First-principles data

According to ωB97M-V/SMD//B3LYP-D4 with no outer waters, [Fe(OH)(H2O)5]+ in water (OC-6 geometry, quintet) has a Fe–hydroxido Wiberg BO of 0.38, a smallest Fe–O(water) Wiberg bond index (WBI) of 0.12 and a highest Wiberg bond index (WBI) between Fe and a coordinated water molecule of 0.14. At the ωB97M-V/SMD//B3LYP-D4 with no outer waters level, the [Fe(OH)(H2O)5]2+ cation in aqueous media (spin-5/2 octahedral complex) shows a Fe–hydroxido Wiberg BO of 0.73, a smallest Fe–O(water) Wiberg bond index (WBI) of 0.16 and a highest Wiberg bond index (WBI) between Fe and a coordinated water molecule of 0.22.